LDA run on Sc4GeTe4 (space group C2/m), Sb substituting for Te (4-fold site), 1 in 24 (remark: doubtful: it includes the strain energy of another functional's geometry) finished: substitution energy = 1.57 eV
SevenNet-0 (machine-learned potential) run on cubic FeAl (iron monoaluminide) (space group Pm-3m), point defect Ir_Fe, 1 of 16 replaced finished: substitution energy = -1.33 eV
LDA run on rock-salt GaN (space group Fm-3m), Cl substituting for N, 1 in 27 (remark: doubtful: it includes the strain energy of another functional's geometry) finished: substitution energy = 2.32 eV
LDA run on cubic Bi4Si3O12 (bismuth orthosilicate) (space group I-43d), point defect Au_Bi, 1 of 8 replaced (remark: doubtful: it includes the strain energy of another functional's geometry) finished: substitution energy = 5.12 eV
PBEsol run on B20 RuGe, point defect Cu_Ru, 1 of 16 replaced finished: substitution energy = 0.61 eV
r2SCAN+SOC run on triclinic In2GaAl3As6 (space group P1), point defect Si_Ga, 1 of 4 replaced (remark: doubtful: it includes the strain energy of another functional's geometry) finished: substitution energy = 1.70 eV
LDA run on monoclinic HgZnSSe (space group Cm), point defect Cl_S (next to 1 Hg and 3 Zn), 1 of 9 replaced (remark: doubtful: it includes the strain energy of another functional's geometry) finished: substitution energy = 0.63 eV
HSE06 run on A15 Ti3Ir, point defect Mo_Ir, 1 of 8 replaced finished: substitution energy = 3.19 eV
TM run on Hf4IrPd (space group P4/mcc), Ni substituting for Pd, 1 in 4 (remark: doubtful: it includes the strain energy of another functional's geometry) finished: substitution energy = 0.45 eV
r2SCAN run on orthorhombic Mg3MnO4 (space group Cmmm), point defect Ni_Mn, 1 of 8 replaced finished: substitution energy = 1.34 eV
PET-OMat-S (machine-learned potential) run on monoclinic KReO4 (potassium perrhenate) (space group C2/c), point defect Cs_K, 1 of 4 replaced finished: substitution energy = 0.08 eV
LAK run on hexagonal Cu3In (space group P6_3/mmc), point defect Hg_In, 1 of 6 replaced (remark: doubtful: it includes the strain energy of another functional's geometry) finished: substitution energy = 1.05 eV
HSE06 run on MAX-phase niobium gallium carbide, point defect N_C, 1 of 8 replaced finished: substitution energy = -0.51 eV
SevenNet-0 (machine-learned potential) run on tetragonal BaNb7O9 (space group P4/mmm), point defect Na_Nb (site 1 of 3), 1 of 14 replaced finished: substitution energy = 0.99 eV
PBEsol run on monoclinic Mg7In2Ga2 (space group C2/m), point defect Pb_In, 1 of 6 replaced finished: substitution energy = 0.10 eV
SOGGA run on monoclinic Ga2Ti2O7 (space group P2_1/c), point defect Cd_Ga, 1 of 8 replaced (remark: doubtful: it includes the strain energy of another functional's geometry) finished: substitution energy = 3.74 eV